Formula & Space group & Method & Shear modulus [GPa] & Young's modulus [GPa] \\
\hline
Ca3HfZn10 & Immm & r2SCAN & 34 & 87 \\
CoNiBeB & F-43m & r2SCAN & 132 & 336 \\
B4AsP3 & P-43m & r2SCAN+rVV10 & 164 & 369 \\
SnNbO4 & Cm & r2SCAN & 61 & 161 \\
tetragonal Ba$_{4}$As$_{2}$Te & I$\bar{4}$2d, tetragonal & r2SCAN & 18 & 45 \\
monoclinic Nb$_{9}$Rh$_{26}$Pd$_{9}$ intermetallic & Cm, monoclinic & PBEsol & 130 & 334 \\
Ca6Mg21Si2 & R3m & r2SCAN & 21 & 53 \\
rhombohedral CsAsS & R$\bar{3}$, rhombohedral & r2SCAN+rVV10 & 6 & 15 \\
BaSrSc8Os6Sb2 & P4mm & r2SCAN & 41 & 103 \\
orthorhombic AgCuWTe$_{4}$ (silver copper tungsten telluride) & I222, orthorhombic & r2SCAN+rVV10 & 15 & 38 \\
NbW2SeS4Cl & R3m & r2SCAN+rVV10 & 38 & 93 \\
SrMnO3 & Pnma & r2SCAN & 48 & 122 \\